When the (100) face of trinickel aluminide (Ni3Al) [Pmmn] (8.1 Å thick) is calculated with hybrid DFT (HSE06), the work function is 4.84 eV.
We ran DFT (PBEsol) on the (11-20) face of MgLaPd4In2 [R-3m] (9.1 Å thick) and found that its work function is 4.07 eV.